AM05 gives tetragonal Sr2AgBi in P4/mmm (input structure: variant 2 in space group P4/mmm) (remark: doubtful: it includes the strain energy of another functional's geometry) a relative energy E_rel vs. the P4/mmm (form 1) polymorph of -47.08 meV per atom.